Calculated properties

Formula & Symmetry & System & Functional & Remark & Result \\
\hline
orthorhombic Ca2Cu9Au & Pmmm & - & phonons alone in r²SCAN, at 300 K & - & mean free path of electrons at 300 K in r2SCAN 16.6 nm \\
RhAsSe & Pbca & (001) surface & the study of adsorption in HSE06+D4 (starting from r²SCAN+rVV10's structures) & - & adsorption energy of O by HSE06+D4 1.95 eV \\
Tm3O4F & C2/m & - & r²SCAN & 4f levels left out & calculated least direct gap 4.48 eV \\
trigonal W4B4Se11S & P-3m1 & - & r²SCAN+rVV10 & - & volume 18.7 Å³ per atom \\
tetragonal TiSiAs & P4/nmm & - & GGA-PBEsol & - & energy of formation -0.72 eV per atom \\
cubic Mg3VS4 & Pm-3m & - & HSE06, on the structure from r²SCAN+rVV10 & - & electronic permittivity 5.43 \\
rhombohedral TlCaTiNbO6 & R3 & - & r²SCAN & - & net moment 0.00 μB per atom \\
monoclinic Ra2BaNb2O8 & C2/c & - & r²SCAN & - & bulk modulus 69 GPa \\